HfO2 in Pca21, Al on Hf's site next to Y on Hf's site, charge -1, spin 1/2, about C1 symmetry, nucleus: O with 1 Al at 1.90 Å, 1 Hf at 2.29 Å and 1 Y at 2.56 Å, with the most spin; PBEsol on HSE06 geometries (remark: this charge is never the stable one; the electron may be partly the host's own); isotropic hyperfine parameter a for ¹⁷O -31.0 MHz; electron–nuclear dipolar coupling constant T for ¹⁷O (A∥ = A_iso + 2T) -85.7 MHz; electric quadrupole interaction constant eQV_zz/h of O-17 -8.38 MHz; N↑ − N↓ in the atom's Voronoi cell 0.568 electrons
corundum (Al2O3), Cl(O)–Y(Al) complex, charge 0, spin 1/2, about C1 symmetry, nucleus: O with 3 Al at 1.79 to 1.90 Å and 1 Y at 2.09 Å, 2.09 Å from the atom with the most spin; DD-PBE0 on HSE06 geometries (remark: this charge is never the stable one); isotropic hyperfine parameter a for ¹⁷O 0.77 MHz; electron–nuclear dipolar coupling constant T for ¹⁷O (A∥ = A_iso + 2T) -4.42 MHz; electric quadrupole interaction constant eQV_zz/h of O-17 3.30 MHz; N↑ − N↓ in the atom's Voronoi cell 0.052 electrons